HSE predicts that Fr<sub>2</sub>AmO<sub>3</sub> (Cmc2<sub>1</sub>) has a calculated minimum direct band gap of 2.05 eV. HSE predicts that monoclinic K2CeCu2S4 (C2/m) has a calculated minimum direct band gap of 1.50 eV, a calculated fundamental gap including spin–orbit effects of 1.16 eV and a calculated direct band gap with SOC of 1.41 eV. HSE gives Ag2S (P4/nmm) a calculated minimum direct band gap of 2.02 eV and a calculated fundamental gap including spin–orbit effects of 0.78 eV. In the lab, Ag2S (P21/c) shows a band gap of 0.9 eV (300 K). In the lab, Ag2S (low-temperature monoclinic, P21/c) shows a band gap of 1.0 eV (298 K). HSE predicts that K2USnTe4 (P2/m) has a calculated minimum direct band gap of 1.23 eV. HSE gives K<sub>3</sub>AgF<sub>6</sub> (P2<sub>1</sub>/c) a calculated minimum direct band gap of 4.00 eV. r2SCAN+rVV10 predicts that Ca<sub>6</sub>BiSb<sub>3</sub> (Cmc2<sub>1</sub>) has a calculated minimum direct band gap of 1.13 eV and a calculated fundamental gap including spin–orbit effects of 0.84 eV. r2SCAN+rVV10 gives RbMg3CdSb3 (Pmm2) a calculated minimum direct band gap of 1.05 eV and a calculated fundamental gap including spin–orbit effects of 0.88 eV. HSE predicts that Cs<sub>3</sub>Rb<sub>2</sub>AuBi<sub>2</sub> (R-3m) has a calculated minimum direct band gap of 1.46 eV, a calculated fundamental gap including spin–orbit effects of 0.67 eV and a calculated direct band gap with SOC of 1.06 eV. HSE predicts that Ag(C<sub>2</sub>H<sub>6</sub>N<sub>2</sub>S)(CN) (P-1) has a calculated minimum direct band gap of 4.29 eV and a calculated fundamental gap including spin–orbit effects of 4.24 eV. r²SCAN predicts that PbOs(PO4)2 (C2/m) has a calculated minimum direct band gap of 0.72 eV and a calculated fundamental gap including spin–orbit effects of 0.51 eV. HSE predicts that RbTlSiTe<sub>2</sub>S (C2/m) has a calculated minimum direct band gap of 2.32 eV, a calculated fundamental gap including spin–orbit effects of 2.10 eV and a calculated direct band gap with SOC of 2.16 eV. HSE gives La<sub>2</sub>CoSnO<sub>6</sub> (C2/m) a calculated minimum direct band gap of 4.23 eV and a calculated fundamental gap including spin–orbit effects of 4.20 eV. HSE predicts that MgV<sub>4</sub>O<sub>8</sub>F<sub>4</sub> (P1) has a calculated minimum direct band gap of 2.46 eV. r2SCAN+rVV10 predicts that OsOBr<sub>2</sub> (Immm) has a calculated minimum direct band gap of 0.53 eV. HSE gives Sr3P6O6N8 (P-3) a calculated minimum direct band gap of 6.02 eV and a calculated fundamental gap including spin–orbit effects of 6.01 eV. r2SCAN+U predicts that Sr7Mn4O15 (P21/c) has a calculated minimum direct band gap of 2.70 eV. HSE gives KY(SO<sub>4</sub>)<sub>2</sub> (P-3) a calculated minimum direct band gap of 7.61 eV and a calculated fundamental gap including spin–orbit effects of 7.59 eV. r2SCAN+rVV10 predicts that Cs<sub>2</sub>AgCl<sub>5</sub> (I4mm) has a calculated minimum direct band gap of 0.72 eV. GW (G0W0 from r2SCAN) gives NiSiF6 (R-3) a calculated minimum direct band gap of 8.91 eV, a calculated fundamental gap including spin–orbit effects of 8.87 eV, an abs(E<sub>VBM</sub>↑ − E<sub>VBM</sub>↓) of 0.96 eV, an absolute energy difference between the majority- and minority-spin CBMs of 0.59 eV, a quasiparticle renormalization factor Z at the VBM of 0.77 and a quasiparticle weight at the conduction band minimum of 0.76. HSE gives Li5YS4 (Immm) a calculated minimum direct band gap of 3.50 eV and a calculated fundamental gap including spin–orbit effects of 3.40 eV. HSE predicts that Tc(SO<sub>4</sub>)<sub>2</sub> (C2/c) has a calculated minimum direct band gap of 3.72 eV. HSE predicts that Sr2PaScAs4 (P2/m) has a calculated minimum direct band gap of 0.74 eV, a calculated fundamental gap including spin–orbit effects of 0.65 eV and a calculated direct band gap with SOC of 0.65 eV. HSE gives C<sub>6</sub>H<sub>10</sub>Br<sub>2</sub>Cl<sub>2</sub>CuN<sub>8</sub> (P2<sub>1</sub>/c) a calculated minimum direct band gap of 2.84 eV. HSE predicts that C<sub>17</sub>H<sub>14</sub>Cu<sub>2</sub>I<sub>2</sub>NP (P-1) has a calculated minimum direct band gap of 2.82 eV, a calculated fundamental gap including spin–orbit effects of 2.68 eV and a calculated direct band gap with SOC of 2.74 eV.